Relaxed structures from a DFT study of the reaction O-Zr(OtBu)3* + H2O → O-Zr(OH)(OtBu)2* + tBuOH (co-reactant's ligand exchange; following O-H* + Zr(OtBu)4 → O-Zr(OtBu)3* + tBuOH; the grafted Zr is bonded to two O of the surface) on hydroxylated monoclinic ZrO2(-111), with 4.5 bridging OH per nm²

They can include metastable forms, forms that only their symmetry keeps from distorting, and reference structures, such as a clean host or a free molecule. Many lattices were held, and may come from another functional. Learned potentials proposed many of the starting structures, and made any amorphous part.

A slab (12 C, 38 H, 81 O and 37 Zr atoms), relaxed in r2SCAN+rVV10 with the first 45 atoms held:
168
Lattice="11.9703 0 0 -4.9808 11.1149 0 0 0 27.5" pbc="T T F"
H 0.136 2.003 6.001
H 6.455 5.707 6.001
H 0.808 9.414 6
H 7.439 2.711 6.131
H 1.79 6.416 6.131
H -3.862 10.115 6.135
O -0.314 2.757 6.399
O 6.005 6.461 6.4
O 0.357 10.167 6.4
O 7.946 3.331 6.665
O 2.297 7.037 6.664
O -3.355 10.739 6.665
O 10.665 0.424 7.316
O 5.014 4.129 7.315
O -0.636 7.834 7.316
O 4.149 0.677 7.63
O 8.146 0.699 7.563
Zr 9.684 2.355 7.648
O -1.501 4.382 7.631
O 2.496 4.404 7.561
Zr 4.033 6.059 7.648
O -3.155 8.109 7.562
O 4.819 8.087 7.63
Zr -1.617 9.764 7.647
Zr 3.741 2.632 8.046
Zr -1.91 6.337 8.046
Zr 4.411 10.042 8.046
Zr 6.226 0.108 8.101
Zr 0.575 3.813 8.1
Zr 6.894 7.518 8.101
O 1.751 2.014 8.175
O 8.07 5.719 8.178
O 2.42 9.424 8.178
Zr 0.501 0.4 8.405
Zr 6.821 4.106 8.405
Zr 1.17 7.811 8.405
O 5.89 2.14 8.743
O 0.24 5.845 8.743
O 6.559 9.55 8.743
O -0.659 2.231 9.026
O 5.661 5.936 9.027
O 0.01 9.641 9.027
O 8.57 3.07 9.241
O 2.919 6.775 9.241
O -2.731 10.48 9.241
O 3.791 3.008 9.977
O -1.861 6.694 9.992
O 4.47 10.424 10.003
O 6.687 0.179 10.318
O 1.019 3.903 10.308
O 7.352 7.596 10.336
O 0.24 0.315 10.546
O 6.569 4.019 10.543
O 0.916 7.729 10.545
Zr 5.564 2.023 10.839
Zr -0.092 5.734 10.84
Zr 6.214 9.457 10.886
O 4.252 0.466 11.041
O 4.919 7.877 11.036
O -1.404 4.164 11.074
Zr -0.276 2.334 11.173
Zr 6.042 6.034 11.166
Zr 0.395 9.747 11.168
Zr -2.68 10.963 11.247
Zr 8.617 3.529 11.285
Zr 2.97 7.268 11.256
O 9.752 1.726 11.442
O 4.081 5.448 11.39
O -1.572 9.131 11.391
Zr 8.453 0.141 11.616
Zr 2.773 3.876 11.562
Zr -2.88 7.564 11.586
O 1.783 1.877 11.86
O 8.106 5.538 11.918
O 2.46 9.292 11.905
O 7.302 1.975 12.079
O 1.644 5.704 12.103
O -3.993 9.41 12.115
O 4.549 2.967 12.391
O -1.095 6.621 12.434
O 5.228 10.311 12.508
O -0.223 2.787 13.219
O 6.08 6.474 13.196
O 0.413 10.126 13.192
O 3.311 7.348 13.392
O -2.32 11.07 13.388
O 8.942 3.599 13.541
O 8.156 0.057 13.74
O 2.441 3.744 13.663
O -3.224 7.445 13.682
Zr 1.536 1.762 14.009
Zr 2.165 9.188 14.039
Zr 7.821 5.45 14.051
O 0.244 0.174 14.285
Zr 4.547 3.241 14.345
Zr 2.139 5.791 14.309
Zr -3.558 9.491 14.3
O 5.65 1.411 14.438
Zr 7.633 2.013 14.357
Zr -1.07 6.985 14.366
O 0.937 7.588 14.369
O 6.568 3.846 14.454
Zr 5.273 10.657 14.55
Zr -1.222 3.637 14.81
O 0.185 5.192 14.772
O 4.17 5.224 14.765
Zr 4.955 7.228 14.766
O -1.497 8.915 14.805
O 6.479 8.883 14.763
Zr -0.707 10.954 14.772
O 9.803 1.658 15.104
O -2.339 5.475 15.111
O 3.977 9.111 15.104
O 3.288 1.781 15.165
O 0.516 2.557 15.722
O 6.699 6.289 15.759
O 1.087 10.117 15.756
O -2.677 10.555 16.02
O 2.994 6.796 16.056
H 1.596 10.849 16.15
H 7.217 6.879 16.316
H 1.847 0.212 16.378
O 7.538 1.621 16.353
H 1.016 3.028 16.395
H 2.515 7.548 16.427
H -0.821 6.13 16.993
O 5.339 10.949 16.974
O 10.236 3.484 17.056
H 6.257 8.366 17.055
Zr 9.262 1.622 17.211
H 7.58 9.493 17.406
H 0.454 5.014 17.504
H 8.788 5.672 17.47
H 3.958 8.805 17.748
C -0.49 5.477 17.8
C 6.659 9.051 17.797
C -1.556 4.445 18.144
C 5.625 10.111 18.132
H 5.912 1.222 18.324
C 9.079 5.139 18.377
H 8.304 4.41 18.614
C 4.332 9.429 18.564
H -0.302 6.101 18.678
H 6.897 8.483 18.701
H 3.571 10.169 18.813
H 0.112 0.391 18.868
O 8.436 1.573 19.001
H 1.529 10.801 18.97
C 6.208 0.702 19.239
H -0.156 3.153 19.172
H 9.15 5.85 19.205
C 6.202 10.999 19.235
H 6.502 3.388 19.421
C -1.091 3.682 19.383
H 4.499 8.796 19.441
H 10.459 0.625 19.582
H 10.126 2.963 19.712
H 5.345 0.635 19.907
C 7.351 1.459 19.914
H 6.485 10.393 20.101
H -0.908 4.378 20.206
C 6.879 2.858 20.3
H 7.701 3.435 20.734
H 3.216 10.832 20.898
H 6.073 2.798 21.036
C 7.847 0.719 21.156
H 8.676 1.266 21.614
H 7.045 0.624 21.893

A slab (12 C, 38 H, 81 O and 37 Zr atoms), relaxed in r2SCAN+rVV10 with the first 45 atoms held:
168
Lattice="11.9703 0 0 -4.9808 11.1149 0 0 0 27.5" pbc="T T F"
H 0.136 2.003 6.001
H 6.455 5.707 6.001
H 0.808 9.414 6
H 7.439 2.711 6.131
H 1.79 6.416 6.131
H -3.862 10.115 6.135
O -0.314 2.757 6.399
O 6.005 6.461 6.4
O 0.357 10.167 6.4
O 7.946 3.331 6.665
O 2.297 7.037 6.664
O -3.355 10.739 6.665
O 10.665 0.424 7.316
O 5.014 4.129 7.315
O -0.636 7.834 7.316
O 4.149 0.677 7.63
O 8.146 0.699 7.563
Zr 9.684 2.355 7.648
O -1.501 4.382 7.631
O 2.496 4.404 7.561
Zr 4.033 6.059 7.648
O -3.155 8.109 7.562
O 4.819 8.087 7.63
Zr -1.617 9.764 7.647
Zr 3.741 2.632 8.046
Zr -1.91 6.337 8.046
Zr 4.411 10.042 8.046
Zr 6.226 0.108 8.101
Zr 0.575 3.813 8.1
Zr 6.894 7.518 8.101
O 1.751 2.014 8.175
O 8.07 5.719 8.178
O 2.42 9.424 8.178
Zr 0.501 0.4 8.405
Zr 6.821 4.106 8.405
Zr 1.17 7.811 8.405
O 5.89 2.14 8.743
O 0.24 5.845 8.743
O 6.559 9.55 8.743
O -0.659 2.231 9.026
O 5.661 5.936 9.027
O 0.01 9.641 9.027
O 8.57 3.07 9.241
O 2.919 6.775 9.241
O -2.731 10.48 9.241
O 3.789 3.005 9.977
O -1.863 6.693 9.992
O 4.472 10.419 10.004
O 6.686 0.178 10.318
O 1.019 3.902 10.308
O 7.351 7.597 10.338
O 0.241 0.313 10.546
O 6.568 4.019 10.543
O 0.916 7.727 10.544
Zr 5.561 2.024 10.84
Zr -0.092 5.733 10.84
Zr 6.217 9.455 10.885
O 4.252 0.465 11.05
O 4.922 7.878 11.047
O -1.405 4.165 11.075
Zr -0.276 2.333 11.171
Zr 6.041 6.033 11.17
Zr 0.396 9.743 11.166
Zr -2.68 10.962 11.249
Zr 8.617 3.53 11.284
Zr 2.97 7.265 11.257
O 9.749 1.726 11.436
O 4.08 5.448 11.387
O -1.576 9.132 11.387
Zr 8.451 0.141 11.613
Zr 2.773 3.876 11.564
Zr -2.881 7.564 11.589
O 1.782 1.876 11.864
O 8.103 5.536 11.922
O 2.464 9.288 11.903
O 7.302 1.976 12.077
O 1.646 5.704 12.104
O -3.996 9.41 12.124
O 4.55 2.976 12.391
O -1.097 6.627 12.428
O 5.244 10.328 12.51
O -0.228 2.777 13.212
O 6.075 6.461 13.203
O 0.414 10.105 13.188
O 3.304 7.346 13.398
O -2.34 11.067 13.392
O 8.937 3.595 13.542
O 8.153 0.049 13.73
O 2.437 3.737 13.665
O -3.231 7.436 13.685
Zr 1.534 1.768 14.016
Zr 2.162 9.18 14.04
Zr 7.814 5.447 14.06
Zr 7.625 2.004 14.348
Zr 4.543 3.234 14.348
Zr 2.132 5.783 14.32
Zr -3.55 9.487 14.308
O 0.258 0.175 14.372
O 5.649 1.402 14.404
Zr -1.075 6.971 14.362
O 0.937 7.58 14.398
O 6.566 3.837 14.469
Zr 5.271 10.653 14.541
O 0.164 5.18 14.703
Zr -1.233 3.63 14.804
O 4.165 5.219 14.759
Zr 4.949 7.224 14.773
O -1.496 8.907 14.775
O 6.474 8.877 14.753
Zr -0.702 10.945 14.765
O 9.785 1.644 15.117
O -2.349 5.471 15.128
O 3.977 9.12 15.114
O 3.297 1.76 15.154
O 0.535 2.641 15.715
O 6.686 6.285 15.768
O 1.089 10.121 15.752
O -2.607 10.532 16.038
O 3.011 6.798 16.058
H 1.595 10.863 16.136
O 7.494 1.577 16.342
H 1.972 0.21 16.412
H 0.295 2.047 16.434
H 7.201 6.834 16.368
H 2.535 7.551 16.431
H -0.667 6.021 16.99
H 6.384 8.48 16.999
O 5.375 10.992 17.029
O 10.228 3.425 17.064
Zr 9.2 1.602 17.23
H 0.523 4.777 17.413
H 8.917 5.686 17.496
H 7.65 9.606 17.498
H 4.019 8.8 17.685
C -0.352 5.325 17.768
C 6.726 9.113 17.813
C -1.482 4.378 18.148
C 5.648 10.122 18.169
H 5.862 1.217 18.335
C 9.202 5.151 18.404
C 4.362 9.391 18.537
H -0.068 5.914 18.645
H 8.393 4.473 18.681
H 6.943 8.489 18.685
H 3.578 10.104 18.804
H 0.078 0.4 19.016
O 8.386 1.558 19.02
H 1.481 10.8 18.988
H -0.136 3.027 19.169
H -2.627 5.871 19.216
C 6.156 0.701 19.252
C 6.165 10.978 19.324
H 6.488 3.393 19.395
C -1.049 3.592 19.382
H 4.523 8.723 19.387
H 10.395 0.577 19.67
H 10.139 2.906 19.714
H 5.289 0.634 19.916
C 7.296 1.459 19.929
H -0.833 4.278 20.205
H 6.429 10.344 20.175
C 6.836 2.869 20.29
H 7.657 3.437 20.736
H 3.142 10.835 20.931
H 6.011 2.832 21.008
C 7.779 0.728 21.179
H 8.611 1.272 21.637
H 6.974 0.643 21.915

A slab (12 C, 38 H, 81 O and 37 Zr atoms), relaxed in r2SCAN+rVV10 with the first 45 atoms held:
168
Lattice="11.9703 0 0 -4.9808 11.1149 0 0 0 27.5" pbc="T T F"
H 0.136 2.003 6.001
H 6.455 5.707 6.001
H 0.808 9.414 6
H 7.439 2.711 6.131
H 1.79 6.416 6.131
H -3.862 10.115 6.135
O -0.314 2.757 6.399
O 6.005 6.461 6.4
O 0.357 10.167 6.4
O 7.946 3.331 6.665
O 2.297 7.037 6.664
O -3.355 10.739 6.665
O 10.665 0.424 7.316
O 5.014 4.129 7.315
O -0.636 7.834 7.316
O 4.149 0.677 7.63
O 8.146 0.699 7.563
Zr 9.684 2.355 7.648
O -1.501 4.382 7.631
O 2.496 4.404 7.561
Zr 4.033 6.059 7.648
O -3.155 8.109 7.562
O 4.819 8.087 7.63
Zr -1.617 9.764 7.647
Zr 3.741 2.632 8.046
Zr -1.91 6.337 8.046
Zr 4.411 10.042 8.046
Zr 6.226 0.108 8.101
Zr 0.575 3.813 8.1
Zr 6.894 7.518 8.101
O 1.751 2.014 8.175
O 8.07 5.719 8.178
O 2.42 9.424 8.178
Zr 0.501 0.4 8.405
Zr 6.821 4.106 8.405
Zr 1.17 7.811 8.405
O 5.89 2.14 8.743
O 0.24 5.845 8.743
O 6.559 9.55 8.743
O -0.659 2.231 9.026
O 5.661 5.936 9.027
O 0.01 9.641 9.027
O 8.57 3.07 9.241
O 2.919 6.775 9.241
O -2.731 10.48 9.241
O 3.788 3.004 9.977
O -1.867 6.688 9.994
O 4.474 10.416 10.005
O 6.686 0.179 10.317
O 1.017 3.901 10.308
O 7.354 7.597 10.339
O 0.242 0.311 10.548
O 6.57 4.022 10.54
O 0.914 7.725 10.543
Zr 5.56 2.025 10.839
Zr -0.093 5.732 10.84
Zr 6.221 9.452 10.885
O 4.923 7.88 11.047
O 4.251 0.467 11.053
O -1.403 4.163 11.085
Zr -0.276 2.332 11.173
Zr 6.042 6.036 11.173
Zr 0.396 9.741 11.161
Zr 8.616 3.531 11.285
Zr 2.97 7.263 11.257
Zr -2.681 10.96 11.253
O 9.747 1.725 11.432
O 4.082 5.45 11.386
O -1.578 9.131 11.382
Zr 8.449 0.144 11.608
Zr 2.772 3.878 11.563
Zr -2.88 7.562 11.595
O 1.783 1.878 11.865
O 8.099 5.535 11.931
O 2.469 9.284 11.895
O 7.3 1.981 12.074
O 1.646 5.702 12.101
O -3.997 9.404 12.137
O 4.564 2.997 12.385
O -1.098 6.627 12.429
O 5.257 10.333 12.515
O -0.235 2.753 13.219
O 6.082 6.48 13.206
O 0.415 10.098 13.175
O 3.308 7.335 13.399
O -2.348 11.066 13.391
O 8.921 3.591 13.547
O 8.15 0.051 13.712
O 2.443 3.737 13.662
O -3.235 7.426 13.695
Zr 1.534 1.763 14.02
Zr 2.16 9.176 14.03
Zr 7.818 5.457 14.072
Zr 7.624 1.996 14.347
Zr 4.544 3.232 14.344
Zr 2.139 5.781 14.327
Zr -3.542 9.475 14.327
O 0.267 0.165 14.417
O 5.646 1.404 14.369
Zr -1.07 6.959 14.366
O 0.94 7.573 14.402
Zr 5.27 10.654 14.534
O 6.575 3.838 14.563
O 0.169 5.167 14.696
O -1.485 8.9 14.746
Zr -1.235 3.62 14.812
O 4.172 5.212 14.791
Zr 4.956 7.241 14.782
O 6.479 8.872 14.802
Zr -0.695 10.944 14.752
O 9.776 1.626 15.13
O -2.338 5.456 15.125
O 3.969 9.136 15.086
O 3.303 1.766 15.152
O 0.543 2.643 15.718
O 1.095 10.129 15.734
O 6.665 6.289 15.792
O -2.539 10.53 16.025
O 3.008 6.804 16.057
H 1.609 10.878 16.1
O 7.468 1.512 16.325
H 6.388 5.508 16.288
H 2.039 0.194 16.425
H 0.308 2.049 16.438
H 2.531 7.558 16.425
O 10.219 3.404 17.043
H -0.661 5.989 17.023
H 5.629 8.21 17.117
H 7.572 9.642 17.213
O 5.261 10.962 17.159
Zr 9.159 1.591 17.252
H 0.547 4.732 17.357
H 8.937 5.652 17.633
C -0.315 5.266 17.763
H 4.052 8.728 17.785
C 5.126 8.673 17.969
C -1.432 4.308 18.151
C 7.221 10.011 18.175
C 5.705 10.06 18.209
H 6.02 0.472 18.328
H -4.326 11.007 18.346
H 6.051 2.99 18.447
C 9.276 5.082 18.501
H 0.001 5.824 18.649
H 8.485 4.394 18.808
H 5.307 8.032 18.836
O 8.273 1.732 18.998
H -0.065 2.875 19.025
H 7.604 9.344 18.953
C -0.948 3.452 19.321
H -2.502 5.777 19.325
C 6.312 0.406 19.379
C 6.239 2.897 19.52
H 1.943 10.624 19.512
C 5.25 10.557 19.577
H 10.237 2.776 19.669
H 4.163 10.562 19.659
H 10.593 0.455 19.779
C 7.091 1.657 19.784
H 6.745 3.799 19.872
H 5.409 0.296 19.985
H 5.278 2.822 20.038
H -0.664 4.088 20.164
H 5.652 9.9 20.352
C 7.502 1.594 21.253
H 8.101 0.7 21.446
H 8.099 2.473 21.513
H 6.622 1.568 21.903

A slab (12 C, 38 H, 81 O and 37 Zr atoms), relaxed in r2SCAN+rVV10 with the first 45 atoms held:
168
Lattice="11.9703 0 0 -4.9808 11.1149 0 0 0 27.5" pbc="T T F"
H 0.136 2.003 6.001
H 6.455 5.707 6.001
H 0.808 9.414 6
H 7.439 2.71 6.131
H 1.79 6.416 6.131
H -3.862 10.115 6.135
O -0.314 2.757 6.399
O 6.005 6.461 6.4
O 0.357 10.167 6.4
O 7.946 3.331 6.665
O 2.297 7.037 6.664
O -3.355 10.739 6.665
O 10.665 0.424 7.316
O 5.014 4.129 7.315
O -0.636 7.834 7.316
O 4.15 0.677 7.63
O 8.146 0.699 7.563
Zr 9.684 2.355 7.648
O -1.501 4.382 7.631
O 2.496 4.404 7.561
Zr 4.033 6.059 7.648
O -3.154 8.109 7.562
O 4.819 8.087 7.63
Zr -1.617 9.764 7.648
Zr 3.741 2.632 8.046
Zr -1.91 6.337 8.046
Zr 4.411 10.042 8.046
Zr 6.226 0.108 8.101
Zr 0.575 3.813 8.1
Zr 6.894 7.518 8.101
O 1.75 2.014 8.175
O 8.07 5.719 8.178
O 2.42 9.424 8.178
Zr 0.501 0.4 8.405
Zr 6.821 4.106 8.405
Zr 1.17 7.811 8.405
O 5.89 2.14 8.743
O 0.24 5.845 8.743
O 6.559 9.55 8.743
O -0.659 2.231 9.026
O 5.661 5.936 9.027
O 0.01 9.641 9.027
O 8.57 3.07 9.241
O 2.919 6.775 9.241
O -2.731 10.48 9.24
O 3.79 3.005 9.978
O -1.862 6.692 9.994
O 4.47 10.424 10.002
O 6.687 0.179 10.318
O 1.019 3.902 10.31
O 7.353 7.596 10.337
O 0.241 0.314 10.547
O 6.569 4.019 10.542
O 0.916 7.727 10.545
Zr 5.564 2.022 10.838
Zr -0.092 5.734 10.841
Zr 6.214 9.456 10.888
O 4.252 0.466 11.048
O 4.919 7.877 11.037
O -1.404 4.164 11.081
Zr -0.276 2.333 11.172
Zr 6.042 6.035 11.164
Zr 0.395 9.745 11.168
Zr 8.616 3.529 11.287
Zr 2.969 7.267 11.255
Zr -2.681 10.96 11.251
O 9.75 1.727 11.44
O 4.079 5.449 11.388
O -1.573 9.13 11.387
Zr 8.454 0.142 11.617
Zr 2.773 3.876 11.563
Zr -2.879 7.563 11.59
O 1.783 1.876 11.864
O 8.104 5.537 11.921
O 2.461 9.289 11.904
O 7.299 1.977 12.083
O 1.643 5.702 12.106
O -3.992 9.406 12.121
O 4.562 2.982 12.392
O -1.093 6.622 12.438
O 5.23 10.317 12.502
O -0.227 2.778 13.221
O 6.083 6.47 13.19
O 0.411 10.117 13.19
O 3.31 7.341 13.393
O -2.326 11.065 13.389
O 8.918 3.598 13.541
O 8.155 0.055 13.736
O 2.442 3.742 13.663
O -3.229 7.436 13.688
Zr 1.531 1.757 14.012
Zr 2.161 9.187 14.039
Zr 7.82 5.46 14.056
O 0.25 0.162 14.308
Zr 4.546 3.235 14.346
Zr 2.14 5.786 14.318
Zr -3.559 9.481 14.313
O 5.649 1.41 14.428
Zr 7.633 2.007 14.366
Zr -1.067 6.978 14.372
O 0.94 7.582 14.378
O 6.575 3.846 14.555
Zr 5.271 10.65 14.55
O 6.464 8.862 14.722
Zr -1.227 3.631 14.813
O 0.19 5.184 14.784
O 4.169 5.214 14.789
Zr 4.953 7.242 14.756
O -1.496 8.909 14.794
Zr -0.708 10.95 14.77
O 9.8 1.655 15.097
O -2.334 5.46 15.099
O 3.967 9.119 15.106
O 3.287 1.784 15.164
O 0.512 2.555 15.728
O 6.656 6.297 15.778
O 1.084 10.118 15.752
O -2.633 10.566 16.015
O 3.005 6.803 16.06
H 1.597 10.851 16.144
H 6.377 5.51 16.264
H 1.904 0.23 16.375
O 7.546 1.571 16.357
H 1.017 3.045 16.384
H 2.531 7.561 16.425
O 5.384 10.928 16.934
H -0.954 6.158 17.001
H 6.519 8.362 17.011
O 10.206 3.47 17.053
Zr 9.277 1.582 17.208
H -4.244 9.6 17.382
H 0.36 5.075 17.497
H 8.681 5.645 17.465
H 4.137 8.694 17.722
C 6.829 9.097 17.748
C -0.596 5.509 17.799
C -1.63 4.443 18.138
C 5.733 10.094 18.086
H 5.936 1.07 18.384
C 8.981 5.092 18.358
C 4.481 9.347 18.528
H 8.229 4.33 18.575
H -0.424 6.131 18.681
H 7.099 8.558 18.662
H 0.141 0.46 18.802
H 3.679 10.046 18.772
O 8.461 1.497 18.998
H 1.619 10.668 19.009
H -0.19 3.209 19.184
H 9.016 5.786 19.204
C 6.268 11.017 19.182
C 6.271 0.557 19.29
C -1.148 3.7 19.383
H 4.687 8.734 19.411
H 10.489 0.599 19.542
H 6.488 3.25 19.471
H 10.096 2.95 19.704
C 7.406 1.348 19.939
H 5.426 0.46 19.977
H 6.6 10.43 20.043
H -1.003 4.403 20.208
C 6.904 2.733 20.339
H 7.719 3.334 20.75
H 3.349 10.746 20.894
H 6.119 2.651 21.097
C 7.954 0.621 21.165
H 8.776 1.193 21.607
H 7.175 0.496 21.922

A slab (12 C, 40 H, 82 O and 37 Zr atoms), relaxed in r2SCAN+rVV10 with the first 45 atoms held:
171
Lattice="11.9703 0 0 -4.9808 11.1149 0 0 0 30" pbc="T T F"
H 0.136 2.003 6.001
H 6.455 5.707 6.001
H 0.808 9.414 6
H 7.439 2.71 6.131
H 1.79 6.416 6.131
H -3.862 10.115 6.135
O -0.314 2.757 6.399
O 6.005 6.461 6.4
O 0.357 10.167 6.4
O 7.946 3.331 6.665
O 2.297 7.037 6.664
O -3.355 10.739 6.665
O 10.665 0.424 7.316
O 5.014 4.129 7.315
O -0.636 7.834 7.316
O 4.15 0.677 7.63
O 8.146 0.699 7.563
Zr 9.684 2.355 7.648
O -1.501 4.382 7.631
O 2.496 4.404 7.561
Zr 4.033 6.059 7.648
O -3.154 8.109 7.562
O 4.819 8.087 7.63
Zr -1.617 9.764 7.648
Zr 3.741 2.632 8.046
Zr -1.91 6.337 8.046
Zr 4.411 10.042 8.046
Zr 6.226 0.108 8.101
Zr 0.575 3.813 8.1
Zr 6.894 7.518 8.101
O 1.75 2.014 8.175
O 8.07 5.719 8.178
O 2.42 9.424 8.178
Zr 0.501 0.4 8.405
Zr 6.821 4.106 8.405
Zr 1.17 7.811 8.405
O 5.89 2.14 8.743
O 0.24 5.845 8.743
O 6.559 9.55 8.743
O -0.659 2.231 9.026
O 5.661 5.936 9.027
O 0.01 9.641 9.027
O 8.57 3.07 9.241
O 2.919 6.775 9.241
O -2.731 10.48 9.24
O 3.787 3.012 9.978
O -1.858 6.686 9.996
O 4.474 10.427 9.994
O 6.684 0.179 10.313
O 1.019 3.909 10.315
O 7.356 7.586 10.333
O 0.24 0.314 10.548
O 6.571 4.025 10.541
O 0.917 7.725 10.545
Zr 5.557 2.03 10.84
Zr -0.087 5.734 10.846
Zr 6.222 9.451 10.876
O 4.922 7.878 11.029
O 4.254 0.468 11.051
O -1.404 4.166 11.078
Zr -0.276 2.337 11.182
Zr 6.044 6.035 11.172
Zr 0.396 9.74 11.164
Zr -2.682 10.966 11.248
Zr 8.618 3.531 11.287
Zr 2.975 7.271 11.258
O 9.751 1.724 11.448
O 4.081 5.46 11.396
O -1.573 9.13 11.383
Zr 8.444 0.143 11.591
Zr 2.772 3.884 11.571
Zr -2.872 7.556 11.586
O 1.783 1.887 11.86
O 8.106 5.528 11.938
O 2.464 9.292 11.901
O 7.3 1.986 12.069
O 1.652 5.711 12.122
O -3.988 9.393 12.101
O 4.556 3.008 12.384
O -1.081 6.628 12.444
O 5.217 10.296 12.484
O -0.242 2.792 13.225
O 6.092 6.495 13.199
O 0.418 10.086 13.187
O 3.314 7.374 13.413
O -2.316 11.067 13.376
O 8.93 3.578 13.568
O 8.164 0.069 13.709
O 2.436 3.736 13.677
O -3.223 7.432 13.683
Zr 1.533 1.758 14.012
Zr 2.167 9.192 14.046
O 0.239 0.166 14.142
Zr 7.821 5.464 14.074
O 5.629 1.399 14.316
Zr 7.609 2 14.347
Zr 4.537 3.232 14.345
Zr 2.15 5.792 14.338
Zr -3.561 9.472 14.276
Zr -1.063 6.97 14.384
O 0.954 7.581 14.437
O 6.569 3.851 14.547
Zr 5.263 10.713 14.492
Zr -0.709 10.947 14.749
Zr -1.236 3.61 14.846
O 0.186 5.164 14.764
O 4.173 5.225 14.763
Zr 4.968 7.271 14.775
O -1.494 8.912 14.785
O 6.486 8.886 14.776
O -2.334 5.467 15.124
O 3.99 9.189 15.143
O 3.305 1.758 15.16
O 9.687 1.638 15.279
O 0.466 2.479 15.726
O 1.082 10.152 15.736
O 6.667 6.333 15.781
O -2.724 10.535 16.002
O 3.074 6.826 16.071
H 1.576 10.909 16.112
O 7.31 1.584 16.331
H 0.102 1.763 16.267
H 6.406 5.572 16.316
H 1.841 0.19 16.407
H 2.611 7.579 16.458
H 6.753 10.029 16.743
O 6.253 10.852 16.656
O 10.235 3.486 17.091
H 0.062 5.614 17.105
H 6.001 3.787 17.199
Zr 8.849 1.92 17.429
H 5.594 10.903 17.424
H 0.839 4.089 17.539
H -2.385 5.982 17.661
H 2.775 9.44 17.667
C 0.144 4.857 17.885
H 5.49 1.516 18.171
C 5.966 4.217 18.208
C -1.216 4.26 18.222
H 5.095 8.733 18.196
O 9.443 0.224 18.339
H 6.624 5.091 18.252
H 4.943 4.543 18.416
C -2.209 5.368 18.548
C 2.658 9.794 18.695
H 1.915 10.596 18.692
O 7.743 2.733 18.831
H 0.554 5.333 18.78
H 8.812 4.94 18.873
H -0.374 2.477 19.127
C 5.491 1.96 19.17
C 6.438 3.158 19.204
C 5.025 9.171 19.198
C 3.995 10.297 19.218
H -1.819 6.003 19.349
H 2.277 8.974 19.31
H 4.471 2.267 19.42
C -1.05 3.295 19.398
H 6.009 9.541 19.499
H 9.96 2.884 19.73
H 5.809 1.204 19.893
H 4.734 8.375 19.887
H -0.619 3.817 20.257
H 8.163 0.63 20.594
C 6.515 3.742 20.612
H 7.202 4.592 20.636
C 3.866 10.893 20.613
H 5.531 4.081 20.948
H 9.821 0.126 20.968
H 6.879 2.986 21.312
H 3.484 10.149 21.318
